clean Ti(0001) single-crystal surface, ordered monolayer of the carboxylic acid C9H18O2 (R-COOH → RCOO* + ½ H2, R = octyl) / BEEF-vdW on rev-vdW-DF2 geometries (remark: not checked against measurements; r2SCAN+rVV10's magnetism here may be an artefact; a small difference, which magnifies errors; at one density or more, a carboxylate has bent over, and binds through its carbon too; at one density or more, without spin, though the layer may be magnetic) / reaction energy per added molecule (on going from 3.85 to 4.49 per nm², negative if favourable) -4.2 eV / reaction energy per added molecule (on going from 4.49 to 5.39 per nm², negative if favourable) -1.6 eV
bare Rh(111), ordered monolayer of the amine C10H6F17N (R-NH2 → RNH2*, R = 1H,1H,2H,2H-perfluorodecyl) / rev-vdW-DF2 (remark: not checked against measurements; a small difference, which magnifies errors) / reaction energy per added molecule (on going from 2.30 to 2.68 per nm², negative if favourable) -1.9 eV / reaction energy per added molecule (on going from 2.68 to 3.22 per nm², negative if favourable) -1.2 eV
unmodified RuAl (110) surface, ordered monolayer of the carboxylic acid C11H5F17O2 (R-COOH → RCOO* + ½ H2, R = 1H,1H,2H,2H-perfluorodecyl) / optB88-vdW on rev-vdW-DF2 geometries (remark: not checked against measurements; r2SCAN+rVV10's magnetism here may be an artefact; a small difference, which magnifies errors) / reaction energy per added molecule (on going from 2.28 to 2.66 per nm², negative if favourable) -3.0 eV / reaction energy per added molecule (on going from 2.66 to 3.19 per nm², negative if favourable) -2.1 eV
rutile SnO$_{2}$, clean (110) surface, ordered monolayer of the alcohol C18H38O (R-OH → RO* + H*, R = octadecyl, H* on a surface anion) / rev-vdW-DF2 (remark: not checked against measurements; sensitive to the slab's thickness; a small difference, which magnifies errors) / reaction energy per added molecule (on going from 2.33 to 3.11 per nm², negative if favourable) -2.8 eV